Crystal & System & Theory & Remark & Nearest-neighbour distance from adsorbate Ru to surface Ru [Å] & Closest C(ads)–Ru(surf) contact [Å] & Closest H(ads)–Ru(surf) contact [Å] & Longest ruthenium-carbon bond length in the adsorbate [Å] & Length of the longest C-C bond within the adsorbed species [Å] & r(C–H) within the adsorbate [Å] \\
\hline
Ru(dmbd)(CO)3 adsorbed on Ru(0001) precovered with 3.8 CO per nm² & 1.59 nm² cell, dmbd: 2,3-dimethylbutadiene & rev-vdW-DF2 & a ligand is bound by another atom than usual; an adsorbed state may be short-lived & 2.58 & 1.96 & 1.99 & 2.53 & 1.51 & 1.15 \\